DFT results

[r2SCAN] rhombohedral Al₄C₃, pressurized to 5 GPa: hole effective mass mh* harmonically averaged over directions = 0.764 m_e
[PBEsol] cubic Li₄HCl₃ (#221): hole effective mass mh* harmonically averaged over directions = 1.471 m_e, Hill-averaged shear modulus GH = 25.29 GPa, aggregate Young's modulus Y (VRH) = 61.04 GPa, highest zone-center phonon frequency of the computed cell = 529.4 cm⁻¹, Poisson's ratio νH in the Hill approximation = 0.207, longitudinal wave speed cL in a polycrystal = 6.033 km s⁻¹
[WC] zinc-blende CdTe (#216): hole effective mass mh* harmonically averaged over directions = 0.132 m_e; vs experiment: hole mass 0.72 m_e
[r2SCAN] trigonal InAlPSb (#156): hole effective mass mh* harmonically averaged over directions = 0.219 m_e
[MS2] cassiterite (SnO₂), ε_biax = -1.5% in the (001) plane, all other strains zero: hole effective mass mh* harmonically averaged over directions = 1.392 m_e
[PBEsol] quartz (SiO₂) (#152) (remark: doubtful): hole effective mass mh* harmonically averaged over directions = 3.294 m_e
[LDA] w-AlN, -1% equibiaxial strain in (0001): hole effective mass mh* harmonically averaged over directions = 0.695 m_e, total energy per atom referenced to zero strain = 3.194 meV atom⁻¹, average in-plane normal stress (+ tensile, − compressive) = -4.917 GPa
[r2SCAN] CuAu-ordered Ga₂AsP: hole effective mass mh* harmonically averaged over directions = 0.175 m_e, mixing energy relative to GaAs and GaP in the F-43m structure = 7.896 meV atom⁻¹